Calculated properties

bare Mo(110), C atom (bonded to 3 H and N, and to Mo of the surface) of intact adsorbed Ta(NMe2)5, coverage 0.89 per nm² / r²SCAN on r²SCAN+rVV10 geometries (remark: partly dissociated, with a bond stretched by over 18%; at best metastable, as a reacted form is lower) / Bader charge of C (ground state): 0.22 e / Bader charge of C (with the core hole, counting its charge): -0.83 e / adsorbate's gain of Bader electrons with the core hole (which overstates the charge transfer): 0.66
4H-CSi, substitutional Ti on the Si site, 4H polytype, charge -1, spin 1/2, on the quasi-cubic site of Si, about C1 symmetry, nucleus: Si with 4 C at 1.84 to 1.90 Å, 3.18 Å from the atom with the most spin, the lower in isotropic coupling's size of 2 such / DD-PBE0 on HSE06 geometries (remark: not fully relaxed; sensitive to the k-mesh; the isotropic part lacks core polarization) / isotropic ²⁹Si hyperfine coupling a: -26.4 MHz / axial ²⁹Si hyperfine coupling b (A∥ = a + 2b): -1.02 MHz
amorphous In-Ti oxide (In:Ti = 5:1) / r²SCAN (remark: a learned potential made the glass; not checked against measurements) / share of linked metal-oxygen polyhedra that share a corner: 68 % / share of linked metal-oxygen polyhedra that share an edge: 31 % / share of linked metal-oxygen polyhedra that share a face: 1 %
gas-phase oxidative addition Ru(C2H5)Cp(CO) + Si2H6 → Ru(C2H5)(SiH3)2Cp(CO) / ωB97X-D3(BJ) / activation entropy at 298 K and 1 bar (from separated reactants, singlet path): -168.9 J/(mol K) / zero-point contribution to the activation enthalpy (from separated reactants, singlet path): 8.2 kJ/mol
GaInO$_4$Zn (space group R3m, #160), vacancy on the O sublattice, ordered model, O site with 1 Ga and 3 Zn neighbors, q = 0 / r²SCAN (remark: a lower structure may have been missed; this charge state may not be the stable one) / distance from the vacant site to Zn (the 3 nearest Zn): 1.72 Å / distance from the vacant site to Ga (the nearest Ga): 2.25 Å
hydrogen-terminated Si$_{0.5}$Ge$_{0.5}$(100) (2×1 reconstruction, one hydrogen atom at each end of every dimer), band of the Ge-H stretch of GeH bonded to three Si (mixed with the Ge-H stretch of GeH bonded to Ge and two Si; one mode per cell), simulation cell of 1.2 nm² / GGA-PBEsol (remark: not checked against measurements; one random arrangement of the alloy; rough, from few k-points) / infrared intensity (per cell, summed over both in-plane directions): 34 km/mol
gas-phase reaction SbH2(nPr) → SbH + C3H8 / PBE0-D3(BJ) / magnitude of the transition state's imaginary frequency: 1163 cm-1 / Sb-H distance in the transition state (breaking bond): 1.764 Å / Sb-C distance in the transition state (breaking bond): 2.446 Å / C-H distance in the transition state (forming bond): 1.469 Å
an isolated pair of neutral Ni and Rb atoms, lowest electronic state found, spin-unrestricted / scalar-relativistic LDA (remark: unlike r2SCAN's) / net number of unpaired spins (0.4 Å apart): 1
RuAl (space group Pm-3m), Sc on Ru's site at the top of the slip by [001] on (110) / PBEsol on r²SCAN geometries (remark: not checked against measurements; the reference site may not be converged; the straight path's top, though a path that relaxes sideways is lower) / segregation energy (on the site nearest the fault plane, negative if bound): -0.695 eV
gas-phase ion-pair formation e⁻ + c-C4H6F2 → C4H5F2⁺ (SMILES FC1(F)[CH]CC1) (rearranged) + H⁻ + e⁻, parent molecule: 1,1-difluorocyclobutane / r²SCAN-D4//ωB97X-D3(BJ) (remark: not checked against measurements) / thermochemical threshold energy at 0 K: 10.44 eV
zinc-blende InP (space group F$\bar{4}$3m, #216), indium–phosphorus divacancy, charge state -2 / r²SCAN / Bader charge of In (mean over 2 atoms 2.8 Å from the defect's centre): 0.59 e / Bader charge of P (mean over 3 atoms 2.9 Å from the defect's centre): -0.69 e / Bader charge of In (one atom 3.4 Å from the defect's centre): 0.73 e / Bader charge of P (mean over 2 atoms 4.1 Å from the defect's centre): -0.81 e / Bader charge of In (mean over 3 atoms 4.2 Å from the defect's centre): 0.78 e / Bader charge of In (mean over 3 atoms 4.3 Å from the defect's centre): 0.79 e
SiHF_ads on rhodium (211) / rev-vdW-DF2 (remark: some starts fell apart, so it may be short-lived) / shortest bond from adsorbate Si to surface Rh: 2.29 Å / shortest bond from adsorbate H to surface Rh: 1.70 Å / F-Si bond length within the adsorbate: 1.61 Å / Si-H bond length within the adsorbate: 1.76 Å
Ge(001)-(2×1):Cl, reaction GeH4(g) + Cl* → H* + GeH3Cl(g) (exchange with a surface group; the two bonds swap partners) at a surface Ge atom, surface supercell of 2.56 nm² / transition-state theory on rev-vdW-DF2//r²SCAN+rVV10 (remark: not checked against measurements) / log10 of the rate of crossing the barrier in s⁻¹ (from the gas at 1 Torr, per free site, 300 °C): -6.5 / log10 of the rate of crossing the barrier in s⁻¹ (from the gas at 1 Torr, per free site, 400 °C): -5.1 / log10 of the rate of crossing the barrier in s⁻¹ (from the gas at 1 Torr, per free site, 500 °C): -4.0
gaseous Ti(OiPr)2⁺, doublet, cation of: diisopropoxotitanium / ωB97X-D3(BJ) / Hirshfeld charge on the Ti atom: 0.99 e / Hirshfeld charge on each isopropoxo ligand: 0.00 e / Hirshfeld spin population on the Ti atom: 1.01 / Hirshfeld spin population on each isopropoxo ligand: 0.00
B$_4$LaRu$_4$ (space group P4$_2$/n, #86), structure optimized with r2SCAN / r²SCAN + SOC + Boltzmann transport with a constant mean free path (remark: the same calculation in r2SCAN missed its lab check) / apparent carrier density from the size of the mean Hall coefficient at 295 K: 1.33 ×10²² cm⁻³ / Hall mobility at 295 K per nm of mean free path: 2.51 cm²/(V s)
AlRh (space group Pm$\bar{3}$m, #221), randomly distributed N interstitials, 6.1 for every 100 atomic sites of the perfect crystal / r²SCAN on PBEsol geometries (remark: a cell changed shape, which a film might not allow; not fully relaxed) / density of states at the Fermi level: 0.31 states/(eV atom)
process HCl + Si(OH)$_3$(N(SiH$_3$)$_2$) → SiCl(OH)$_3$ + SiH$_3$(NHSiH$_3$) in the aqueous phase, un-ionized molecules at 1 M in pure water, without explicit solvation / ωB97M-V/SMD//B3LYP-D4 (remark: checked against only a few measurements) / Gibbs energy of reaction at 25 °C: -29.9 kJ/mol / electronic energy of reaction: -22.1 kJ/mol
Hf dopant on the Al sublattice at the (10$\bar{1}$0)-plane 180° domain wall in wurtzite AlN, inversion boundary IDB* with zigzag structure, defect with q = +1, periodic wall area 185 Å² per defect, wall moved without bending / r²SCAN+rVV10 (remark: not checked against measurements) / barrier for the same area of wall without the defect: 6.034 eV
transition state in the aqueous cleavage of the Si-C bond of Si(CH2SiH3)F2-CH2SiH3 (a cluster model of SiC or SiCO) by water, 3 further explicit waters, in pure water, direct path with no adduct; at this point: Si-O forms, Si-C breaks and 4 H transfers / ωB97M-V/SMD//B3LYP-D4 / Si-C Wiberg bond order (bond to the leaving group): 0.36 / intrinsic atomic orbital charge on the central Si: 1.84 e / intrinsic atomic orbital charge on the leaving C: -1.13 e / Si-O Wiberg bond order (forming bond): 0.69
amorphous mixed oxide of indium, gallium and zinc in the atomic proportions 1:3:6, O vacancy (charge +1; the missing O was bonded to 1 Ga and 3 Zn; nearest metals Ga at 1.8 Å, Zn at 1.9 Å, Zn at 2.1 Å, Zn at 2.6 Å and Zn at 3.3 Å) / LAK on r²SCAN geometries (remark: not checked against measurements; a learned potential made the glass; this form is never the stable one in HSE06) / standard deviation of the whole ESR pattern from In, Ga and H hyperfine splittings: 22.4 mT / standard deviation of the whole ESR pattern from In, Ga and H hyperfine splittings (without the nucleus that adds most): 1.8 mT / participation ratio of the spin (as a share of a cell of about 150 atoms): 0.076
HfO$_4$Zr (space group Pc, #7), substitutional Pt on the Hf site, total spin moment of 0 μB in the -2 charge state and 1 μB in the -3 charge state, with a metastable structure in the -3 charge state / r²SCAN (remark: one charge is never the lowest (negative U); from an extrapolated curve; such barriers missed their lab check, and real ones can be far lower) / Marcus capture barrier (electron capture at charge -2): 0.11 eV
reaction Al(CH3CH(CH2)CH3)3* → Al(CH3CH(CH2)CH3)2* + CH3CH(CH2)CH3* on Al-terminated Al3Ta(110) / RPBE//rev-vdW-DF2 (remark: this method puts whole depositions too far uphill) / reaction energy (each species adsorbed separately): -0.38 eV
Ag (space group Fm$\bar{3}$m, #225), O–vacancy complex, O coordinated by 4 Ag / PBEsol on rescaled r²SCAN geometries (remark: not checked against measurements) / binding energy of interstitial O to the vacancy (positive if they attract, without zero-point energy): 0.66 eV / binding energy of interstitial O to the vacancy (positive if they attract, with zero-point energy from r2SCAN): 0.68 eV
m-HfO$_2$, substitutional Ni on the Hf site, charge +1, spin 1/2, about C1 symmetry, nucleus: O with 3 Hf at 2.03 to 2.16 Å, 3.01 Å from the atom with the most spin / DD-PBE0 on HSE06 geometries (remark: a lower, rearranged state exists; the ground state is unsure) / isotropic ¹⁷O hyperfine coupling a: -2.84 MHz / axial ¹⁷O hyperfine coupling b (A∥ = a + 2b): -3.57 MHz / quadrupole coupling eQVzz/h of ¹⁷O: -1.04 MHz / net spin on the atom (in its Voronoi cell): 0.019 electrons
hydroxylated MgO(111), with 13.1 bridging OH per nm², Al atom (bonded to 3 C, and to O of the surface) of intact adsorbed AlMe3, coverage 1.09 per nm² / HSE06 ΔSCF on r²SCAN+rVV10 geometries (remark: its lab check passed, but had no case like this; its calibration, in a metal, may not carry over) / core-level Al 2p3/2 binding energy (from the vacuum level of the adsorbate-free surface, calibrated to one measured line): 75.44 eV
Al (space group Fm$\bar{3}$m, #225), impurity-diffusion jump of one silver atom into a neighboring aluminum vacancy, migration path of 2.83 Å, initial-to-final site vector (0, 0.5, 0.5) in crystal coordinates / GGA-PBEsol (remark: not checked against measurements) / energy barrier: 0.48 eV
Si substituting for Co at the coincidence interface of Si-terminated CoSi2(111) with Ta-terminated WC-type TaN(0001), one antisite atom per 0.86 nm², matched at 7:12 surface cells, rotated by 10.9°, TaN strained by -2.2% and -2.2% / r²SCAN (remark: this method missed its lab check; an idealized interface, with no sites tried inside the TaN; the conductor would break within itself first) / Rice-Wang change in the work of separation per antisite atom (negative if embrittling) (antisite atom on the TaN fracture surface): -0.26 eV / change in the work of separation per area (antisite atom on the TaN fracture surface): -0.05 J/m²
clean (100) surface of TiN, bis(ethylcyclopentadienyl)ruthenium adsorbed on a full inhibitor layer of trimethoxy(phenyl)silane (bound by SiPh(OMe)3 → SiC8H11O2* + CH3O*; 1.1 per nm²), less one molecule per cell,, supercell area of 1.78 nm² / transition-state theory on r²SCAN+rVV10 (remark: not checked against measurements; with estimated vibrations) / Arrhenius activation energy of molecular desorption (250 °C): 1.15 eV / log10 of the prefactor of molecular desorption in s⁻¹ (250 °C): 18.2 / log10 of the rate constant of molecular desorption in s⁻¹ (150 °C): 4.5 / log10 of the rate constant of molecular desorption in s⁻¹ (250 °C): 7.1 / log10 of the rate constant of molecular desorption in s⁻¹ (350 °C): 8.9
gas-phase dissociative ionization e⁻ + AlMe2(OH) → AlMe2⁺ + OH + 2 e⁻ / PBE0-D3(BJ)//ωB97X-D3(BJ) (remark: not checked against measurements) / thermochemical threshold energy at 0 K: 11.57 eV
alpha-quartz O$_2$Si, complex formed by substitutional N on the O site and the F interstitial, charge +1, spin 1/2, about C1 symmetry, nucleus: O with 2 Si at 1.59 to 1.63 Å, 2.64 Å from the atom with the most spin / DD-PBE0 on HSE06 geometries / isotropic ¹⁷O hyperfine coupling a: -4.12 MHz / axial ¹⁷O hyperfine coupling b (A∥ = a + 2b): -2.12 MHz / quadrupole coupling eQVzz/h of ¹⁷O: -5.41 MHz / net spin on the atom (in its Voronoi cell): 0.009 electrons
anion-doped polar o-Hf$_{0.5}$Zr$_{0.5}$O$_2$ with 9.38% of the anion sites occupied by N and 4.69% of the O sites vacant as charge compensation, fully relaxed Hf$_{16}$Zr$_{16}$O$_{55}$N$_6$ supercell, one special quasi-random structure / r²SCAN+rVV10 (remark: a more distorted form of the stress-free polar phase is lower) / effective coordination number of Hf: 6.6 / mean bond length of Hf: 2.134 Å / effective coordination number of Zr: 6.4 / mean bond length of Zr: 2.141 Å / effective coordination number of O: 3.4 / mean bond length of O: 2.137 Å
o-HfO$_2$:Zr (Pca2₁, 50% of cations) with the dopants filling successive neighbouring cation planes stacked along [010], lowest unconstrained ferroelectric switching pathway identified for 32 f.u., Hf$_{16}$Zr$_{16}$O$_{64}$ supercell, zero external stress / HSE06 on r²SCAN+rVV10 geometries / computed band gap (at the transition state): 5.7 eV